## amorphous InGaZnO4 with 6.9 OH per nm², band of the Si-H stretch of SiH3 bonded to O (the highest in wavenumber of 3 such; one mode per cell) at the reacting site before the step O-H* + O-SiH3* → (O)2SiH2* + H2 (earlier: SiH3(NiPr2) binds at O-H and loses NiPr2 as HNiPr2), 1.2 nm² cell
rev-vdW-DF2 results
remark: one small patch, and a learned potential made the glass
mean bond distance of the stretching bonds: 1.491 angstrom

## α-cristobalite SiO2(101) with 4.9 single silanols per nm², reaction O-Si(SiCl3)Cl2* + tBuOH → O-Si(SiCl3)Cl(OtBu)* + HCl (co-reactant's ligand exchange; following O-H* + Si2Cl6 → O-Si(SiCl3)Cl2* + HCl; the grafted Si is bonded to one O of the surface; SiCl3 = trichlorosilyl), 1.63 nm² cell
HSE06-D3(BJ)//r²SCAN+rVV10 results
remark: r2SCAN+rVV10 missed its lab check on barriers; a higher saddle may lie on the way
E_a as the largest rise from a minimum to a saddle point: 0.72 eV
energy of the activated complex with the isolated reactants taken as zero: -0.13 eV
back-reaction barrier, largest climb from a minimum to a saddle point: 0.64 eV
effective activation barrier E_eff (maximum height of any state above any preceding state, desorption included): 0.72 eV

## single Fe adatom on 4H-SiC(0001), with one H on each top Si atom
transition-state theory on PBEsol with r²SCAN+rVV10's prefactor results
remark: the same calculation in r2SCAN+rVV10 missed its lab check on barriers; the search for paths was incomplete; a saddle lies slightly off the traced path
Γ_hop per path in the easiest direction at 25 °C: 0.00085 s⁻¹
Γ_hop per path in the easiest direction at 100 °C: 1.4 s⁻¹
Γ_hop per path in the easiest direction at 250 °C: 6300 s⁻¹
Γ_hop per path in the easiest direction at 400 °C: 670000 s⁻¹

## homogeneous gas reaction in which HfF₄ and SiCl₄ swap ligands to yield HfClF₃ and SiCl₃F
r²SCAN-D4//ωB97X-D3(BJ) results
remark: not checked against measurements; part of the path wasn't followed, so the barrier may be higher
enthalpy of activation at 298 K measured from the separated reactants along the singlet path: 41.8 kJ/mol